We ran DFT-PBEsol on tetragonal Ti₂LaNaO₆ (space group I4̄2m, tetragonal) (+4.5% [110]/[001] shear strain) and found that its energy difference ΔE with respect to the unstrained lattice is 6.699 meV/atom and its shear stress is 4.269 GPa.
When trigonal Ga₄Se₃S (space group P3m1, trigonal) (+3.6% [112̄0]/[0001] shear strain) is calculated with CHGNet 0.3.0+D3(BJ) (machine-learned potential), the energy difference ΔE with respect to the unstrained lattice is 0.347 meV/atom and the shear stress is 0.136 GPa.
When rhombohedral B₂NP (space group R3m, rhombohedral) (ε_biax = -1.5% in the (0001) plane) is calculated with GFN1-xTB (tight binding), the energy difference ΔE with respect to the unstrained lattice is 6.190 meV/atom and the direction-averaged in-plane stress σ_ip (positive for tension) is -7.629 GPa.
We ran DFT-PBEsol on monoclinic AlGaIn₂O₆ (space group Cm, monoclinic) (ε_biax = +4.5% in the (001) plane) and found that its energy difference ΔE with respect to the unstrained lattice is 28.32 meV/atom and its direction-averaged in-plane stress σ_ip (positive for tension) is 8.194 GPa.